Calculated properties

Formula & System & Theory & Remark & Result \\
\hline
C in place of one Mo atom 1.5 Å below the Si-terminated Mo3Si(110) surface & C relaxes off the site & BEEF-vdW on rescaled rev-vdW-DF2 geometries & the same calculation in rev-vdW-DF2 missed its lab check on pure metals & substitutional defect formation energy (μ_C from gaseous CH4 minus 2 H2, μ_Mo from bulk solid Mo) 3.80 eV; ΔE_seg (this site minus the equivalent site at 4.1 Å depth) -0.47 eV \\
HCHO/fluorinated α-Al2O3(0001) (15.3 bridging F nm⁻²) & coverage 0.73 per nm², intact & RPBE-D3//r2SCAN+rVV10 & not checked against measurements & electronic adsorption energy ΔE_ads, exothermic negative -0.16 eV \\
model SiOCH: methylated a-SiO2, 2.8 Si-CH3 nm⁻², 1.4 OH nm⁻² & reaction O-H* + HfCpCl3 → O-HfCl3* + CpH (HfCpCl3 = trichloro(cyclopentadienyl)hafnium), 1.45 nm² cell, gas at 10 Pa & transition-state theory on HSE06-D3(BJ)//r2SCAN+rVV10 & r2SCAN+rVV10 missed its lab check on sticking probabilities; one patch of a glass that a learned potential made; the slab may have a lower form; with estimated vibrations & log10 k_fwd (k_fwd in s⁻¹, adsorbed reactant) at 250 °C 1.7 \\
bare Mo(110) & benzaldehyde adsorbed, 1.12 nm² cell & RPBE//r2SCAN+rVV10 & not checked against measurements & molecular adsorption energy, E(surface + molecule) − E(surface) − E(molecule) -2.13 eV \\
initially bare Cu(110), after adsorbing 11.2 Br per nm² & removal of one surface atom as CuBr(g), 0.72 nm² cell & rev-vdW-DF2//r2SCAN+rVV10 & not checked against measurements; a rebuilt layer, which a real surface needn't reach; an upper bound & minimum removal energy over the sites sampled, any ligands coming from the surface 2.73 eV \\
Hf0.5Zr0.5O2:Mg (Pca2₁, 3.12% cation-site substitution, 1.56% of O sites vacant for charge balance) & (111) film at -2% biaxial strain, one quasi-random Zr16Hf15MgO63 cell & r2SCAN+rVV10 & - & effective CN of Mg 5.5; average bond length of Mg 2.081 Å; effective CN of Hf 6.7; average bond length of Hf 2.114 Å; effective CN of Zr 6.7; average bond length of Zr 2.130 Å \\
loss of one F atom from adsorbed SiClF2 to the surface, forming SiClF* and F*, on Si-terminated NiSi2(111) & - & optB88-vdW//rev-vdW-DF2 & not checked against measurements & energy of reaction with all species adsorbed separately 0.28 eV \\
the gas-phase dissociative ionization e⁻ + B(OiPr)3 → B(OiPr)2 + OiPr⁺ (rearranged) + 2 e⁻ & - & r2SCAN-D4//ωB97X-D3(BJ) & not checked against measurements & thermochemical threshold at 0 K 11.17 eV \\
gaseous WOBr2 & name: dibromooxotungsten & r2SCAN-D4//ωB97X-D3(BJ) & not checked against measurements & VDE (anion) 1.92 eV \\
w-indium mononitride & hydrogen-for-nitrogen substitution & DD-RSH-CAM & - & shortest H–In bond length, q = +2 2.26 Å; displacement of H from the lattice site in charge state +2 0.08 Å \\
reaction SiOCH(CH2N(CH3)2)(CH3)* → dmap* + Si* on Ni-terminated δ-Ni2Si(100) (axes b < a < c) & dmap: 1-dimethylamino-2-propoxide & harmonic transition-state theory on rev-vdW-DF2 & this method missed its lab check on barriers; the saddle has no imaginary mode on a rigid slab & log₁₀ of the forward rate constant kf (s⁻¹) at 200 °C 2.4; log₁₀ of the forward rate constant kf (s⁻¹) at 300 °C 4.2; log₁₀ of the forward rate constant kf (s⁻¹) at 400 °C 5.5 \\
amorphous 4:2:3 indium-gallium-zinc oxide & Zn atom (bonded to 3 O; to 4 O without the defect; 2.62 Å from the defect) at an O vacancy (charge 0; the missing O was bonded to 2 In and 2 Zn; nearest metals In at 1.7 Å, In at 2.2 Å, Zn at 2.2 Å, Zn at 2.6 Å and In at 3.4 Å) & DFT (r2SCAN) & not checked against measurements; a learned potential made the glass; with the core hole its sign may differ & initial-state ΔBE(Zn 1s) vs. the Zn mean in the defect-free film 0.74 eV; change in the atom's initial-state Zn 1s binding energy on introducing the defect 0.43 eV \\